Computed values

- ordered In0.4Ga0.4Al0.2P (R3m): DFT-LDA mean electron mass 0.10 electron masses
- CaMgYWO6 (Cm): DFT (PBEsol) volume 12.4 Å³ per atom
- RbLiHgTe2 (I-4m2): DFT (PBEsol) (remark: doubtful) mean electronic relative permittivity 8.297, long-wavelength refractive index (mean over directions) 2.881
- ScMo5 (C2/m), -0.75% biaxial strain parallel to (001): DFT (PBEsol) density of states within about 0.2 eV of the Fermi level 0.683 states/eV per atom, energy relative to the unstrained cell 2.357 meV/atom, mean in-plane stress, positive in tension -3.116 GPa
- ordered Ta0.5Nb1.5Ni (Amm2): DFT (PBEsol) volume 15.1 Å³ per atom
- CoPdAg2In (P3m1): r2SCAN meta-GGA lowest optical phonon at the zone centre (negative if imaginary) 92.73 cm⁻¹
- NaCuGaBO4 (I-4): HSE06 hybrid DFT lowest optical phonon at the zone centre (negative if imaginary) 89.79 cm⁻¹
- Ba2InO3Br (P4/nmm), +1% biaxial strain parallel to (001): r2SCAN+D3(BJ) volume 20.1 Å³ per atom
- ordered MgTe0.75Se0.25 (P6_3mc): DFT (PBEsol) volume 31.4 Å³ per atom
- VWGe2Si2 (C2/m): PET-MAD-S 1.6 (machine-learned potential) shear modulus (Hill average) 143.7 GPa, Young's modulus (Hill average) 337.8 GPa, Poisson's ratio (Hill average) 0.175, longitudinal speed of sound in a polycrystal 6.445 km/s, transverse speed of sound in a polycrystal 4.044 km/s, elastic Debye temperature 553.5 K
- ordered Mg0.25Zn0.75S0.5Se0.5 (Pm): PET-MAD-S 1.6 (machine-learned potential) volume 22.0 Å³ per atom
- LaYOs4 (F-43m): SevenNet-0 (machine-learned potential) volume 18.8 Å³ per atom
- InS (Pnnm): r2SCAN meta-GGA longest distance from S to its first shell of neighbours 2.558 Å
- FrAuSe (Cmcm): r2SCAN meta-GGA mean electron mass 0.27 electron masses
- HfNbP (P-62m): DFT (PBEsol) (remark: without LO-TO splitting) top optical phonon 424 cm⁻¹
- BaMgZnGa2 (I-4m2), uniaxial [110] strain of +2%: MS-B86bl density of states within about 0.2 eV of the Fermi level 0.437 states/eV per atom